Computed values

## aqueous Ga(OH)F(H2O)-OGa(OH)2(H2O), before any attack on the bond shown by the dash
ωB97M-V/SMD//B3LYP-D4 results
Wiberg bond index of the Ga–O bond to the leaving group: 0.47
intrinsic atomic orbital (IAO) charge on the Ga center: 1.46 e
leaving-oxygen IAO charge: -0.82 e
orbital energy of the HOMO: -11.099 eV
lowest virtual orbital energy ε<sub>L</sub> (possibly a diffuse state): 0.247 eV